Simulation summary

Q: What does LDA+SOC give for Ba₂FePbO₆ (Fm-3m) (remark: not the ground state)?
A: The density of states within about 0.2 eV of the Fermi level is 0.246 states/eV per atom, the largest spin moment on one atom is 2.533 μB and the largest orbital moment on one atom, in size is 0.020 μB.

Task: estimate the LAK result for ScPtAuCu (Pmmm) (+0.75% (001) biaxial strain).
Answer: density of states within about 0.2 eV of the Fermi level 0.613 states/eV per atom and mean Fermi velocity 4.240 10⁵ m/s